First-principles data

hydroxylated cubic bixbyite In$_2$O$_3$(111) (3.4 bridging OH/nm²), Br atom (bonded to In of the surface; accepting an H bond from O) of reacted HBr (split into Br (on In) and H (on O)), adsorbate coverage of 0.56 per nm² by r2SCAN+rVV10 (remark: other products may be lower) -> bond length between adsorbate Br and surface In 2.65 angstrom, H···A hydrogen-bond length (accepted from O) 2.52 angstrom, z − z(top heavy atom of the adsorbate-free surface) 0.9 angstrom